We ran DFT-PBEsol on CdBH5 [C2/c] (biaxial ε∥ = -0.5%, (001) plane) and found that its conduction-band effective mass is 0.54 mₑ. We ran DFT-PBEsol on Rb2SBr4 [I4/mmm] (+1.5% shear strain between [100] and [001]) (remark: doubtful) and found that its conduction-band effective mass is 0.64 mₑ. When chalcopyrite-type CuPN2 (biaxial ε∥ = +0.8%, (100) plane) is calculated with DD-PBE0, the calculated band gap is 3.2 eV. We ran TM on CdPtSi [Pnma] and found that its E_f is -0.4 eV atom⁻¹. When HgCu2GeS2Te2 [C2] is calculated with PET-OMat-S (machine-learned potential), the incompressibility is 54 GPa. We ran DFT-r2SCAN on AlGa5P2As4 [Pmm2] (shear strain of +1.8% between the [010] and [001] directions) and found that its mean distance to the closest neighbouring atom is 2.406 Å, its shortest Ga nearest-neighbour distance is 2.376 Å and its distance from Ga to its farthest first-shell neighbor is 2.456 Å. When TaZr4C3N2 [R-3m] is calculated with PET-OMAD-S (machine-learned potential), the frequency of the lowest Γ-point optical mode (negative values denote imaginary frequencies) is 93.48 cm-1. We ran DFT-PBEsol on MoGd2O2 [I4/mmm] and found that its E_f is -1.6 eV atom⁻¹.